F at a subsurface interstitial site of Cu(110), 1.8 × 10¹⁴ F atoms/cm², most stable position in the 2.15–4.3 Å depth range / rev-vdW-DF2 (remark: a whole plane shifted sideways, so it may depend on the slab's size; metastable, as a structure with a displaced host atom lies lower) / lowest of the three vibrational frequencies of F (host atoms fixed): 182 1/cm / wavenumber ν̃ of the second highest of three localised fluorine vibrations in a static lattice: 192 1/cm / highest of the three vibrational frequencies of F (host atoms fixed): 243 1/cm
the transition state for diffusion of F into the Al/Co-terminated CoAl(110) surface, the most weakly bound atom of an adsorbed layer of 10.3 F atoms/nm² (7 per cell), with the others left on the surface, between its most stable site on the surface and that 2.15 to 4.3 Å deep / rev-vdW-DF2 (remark: the saddle leads to a state with another adatom moved) / wavenumber ν̃ of the lower of two localised F modes across the path in a static lattice: 311 1/cm / frequency ν of the stiffer of the two F vibrations perpendicular to the diffusion path, host held fixed: 587 1/cm
F_ad on the (100) face of W, fluorine coverage of 1.2 nm⁻², most stable position / rev-vdW-DF2 / lowest of the three vibrational frequencies of F (host atoms fixed): 80 1/cm / wavenumber ν̃ of the second highest of three localised fluorine vibrations in a static lattice: 92 1/cm / highest of the three vibrational frequencies of F (host atoms fixed): 560 1/cm
subsurface interstitial F under the Al/Ir-terminated IrAl(110) surface, the most weakly bound atom of an adsorbed layer of 5.9 F atoms/nm² (3 per cell), with the others left on the surface, most stable site 2.15 to 4.3 Å deep / rev-vdW-DF2 (remark: a whole plane shifted sideways, so it may depend on the slab's size; metastable, as a structure with a displaced host atom lies over 1 eV lower) / lowest of the three vibrational frequencies of F (host atoms fixed): 266 1/cm / wavenumber ν̃ of the second highest of three localised fluorine vibrations in a static lattice: 341 1/cm / highest of the three vibrational frequencies of F (host atoms fixed): 494 1/cm